DFT results

Sm5Ru2O12 [C2/m]; r2SCAN shifted to the HSE06 gap; refractive index n in the crystallographic c direction at λ = 589 nm 2.20; refractive index along a* (λ = 589 nm) 2.46; refractive index at 589 nm for light polarized along b 3.58
La2MgAl2 [P4/mbm]; r²SCAN; C_abs/V of a small sphere in water (400–700 nm) 19 μm²/μm³; C_abs/V of a small sphere in water (700–1350 nm) 5.8 μm²/μm³
NbCuGe2 [P4/nmm]; r²SCAN; reflectance at a wavelength of 450 nm 55 %; reflectance at a wavelength of 550 nm 55 %; reflectance at a wavelength of 633 nm 56 %; reflectance at a wavelength of 650 nm 56 %
Ca6Ga2NF [Fm-3m]; r²SCAN; main component Vzz of the EFG tensor at F 0.00 ×10²¹ V/m²
Sr4BiNTe [I4mm]; r2SCAN+rVV10; computed direct band gap 1.04 eV; computed Eg (with SOC) 0.68 eV
CrO(OH) [Pmn21]; r2SCAN+U; K/μ 1.58; longitudinal acoustic velocity 8.63 km/s; transverse acoustic velocity 5.06 km/s; average sound speed v_avg 5.61 km/s; θ_Debye 841 K; κ_min 2.6 W/(m·K)
Y2CSb [R-3m]; r²SCAN; occupied Sb 5p band centre relative to EF -2.51 eV
LaYAl2 [Amm2]; r²SCAN; formation energy per atom -0.42 eV atom⁻¹
Y4PS2 [C2/m]; r²SCAN; resistivity × MFP, worst axis 40.4 ×10⁻¹⁶ Ω m²
Y3RuSe [P21/m]; r2SCAN+rVV10; magnetic moment per atom 0.00 μB/atom
LiCaI3 [P21/m]; r2SCAN+rVV10; magnitude of the Ca quadrupole coupling constant 0.397 MHz; highest-frequency Ca NQR line 0.079 MHz
NbNi4As2 [P42/mnm]; r²SCAN; imaginary part of the interband dielectric function at 0.5 eV 95; imaginary part of the interband dielectric function at 0.75 eV 56; imaginary part of the interband dielectric function at 1 eV 38; imaginary part of the interband dielectric function at 1.25 eV 25; imaginary part of the interband dielectric function at 1.5 eV 22; imaginary part of the interband dielectric function at 2 eV 19
V5Al3 [I4/mmm]; r²SCAN; formation energy per atom -0.21 eV atom⁻¹
C10H24GaN3 [P-1]; r2SCAN+rVV10; stiffness matrix element C45 -0.4 GPa; stiffness matrix element C46 1.0 GPa; stiffness matrix element C56 -0.2 GPa
Mn7B3 [P6_3mc]; r²SCAN; formation energy per atom -0.18 eV atom⁻¹
CsCu2F7 [C2/c]; r²SCAN; occupation n_5p per Cs atom 6.0; cesium 5p band centre (filled states only, valence band top at zero) -4.10 eV; occupation n_3d per Cu atom 8.8; copper 3d band centre (filled states only, valence band top at zero) -2.43 eV; occupation n_2p per F atom 5.6; fluorine 2p band centre (filled states only, valence band top at zero) -2.48 eV
SrCaZnP2 [Cmc2_1]; r²SCAN; computed direct band gap 1.26 eV
Tl2ScPaTe4 [P2/m]; r2SCAN+rVV10; mean atomic volume 32.8 Å^3/atom
BaAgScS3 [P21/m]; r²SCAN; B0 55 GPa
Ag2Cr3NbS8 [P2/m]; r²SCAN; occupation n_4d per Ag atom 9.8; silver 4d band centre (filled states only, valence band top at zero) -3.68 eV; occupation n_3d per Cr atom 4.7; chromium 3d band centre (filled states only, valence band top at zero) -2.41 eV; occupation n_4d per Nb atom 3.7; occupation n_3p per S atom 4.6
Cs2AgU2S6 [C2/m]; r2SCAN+rVV10; occupation n_5p per Cs atom 6.0; cesium 5p band centre (filled states only, valence band top at zero) -9.16 eV; occupation n_4d per Ag atom 9.9; silver 4d band centre (filled states only, valence band top at zero) -3.56 eV; occupation n_6d per U atom 2.5; occupation n_5f per U atom 2.8
Sr2Rh3PdGa4 [P-4m2]; r²SCAN; computed band-gap energy 0.00 eV
NiRh3Ga4 [Fmmm]; r²SCAN; minimum Ni–Ga interatomic distance 2.57 Å; minimum Rh–Ga interatomic distance 2.57 Å
LaGaTeO6 [P-31c]; r²SCAN; hole effective mass mh* in the (001) plane 4.5 m₀; hole effective mass along c 3.5 m₀
Sc6AgAl3 [P21/m]; r²SCAN; minimum Sc–Ag interatomic distance 2.80 Å; minimum Sc–Al interatomic distance 2.87 Å; shortest Sc–Sc distance 3.03 Å
Hg2CdTe3 [Cc]; HSE06 with spin–orbit coupling; conduction-band effective mass along the lightest axis 0.028 m₀; conduction-band effective mass along the heaviest axis 0.031 m₀; DOS effective mass md* of the conduction band 0.024 m₀; effective DOS Nc (T = 300 K) 9.2e+16 per cm³
Ag6AuSn [Pmm2]; r²SCAN; mean atomic volume 18.0 Å^3/atom
Y4PdZn [F-43m]; r²SCAN; number of interstitial electrons per formula unit 0.41
YAg2O4 [C2/c]; r²SCAN; minimum Ag–O interatomic distance 2.00 Å; minimum Y–O interatomic distance 2.37 Å
Pt2Ga2Bi [I4/mmm]; r²SCAN; density of states at the Fermi energy 0.41 per eV per atom
C23H15BrO [P2_1]; r²SCAN; r²SCAN energy gap without spin-orbit interaction 2.49 eV
NbCo2Ru [P4/mmm]; r²SCAN; imaginary part of the interband dielectric function at 3 eV 28; imaginary part of the interband dielectric function at 5 eV 8.5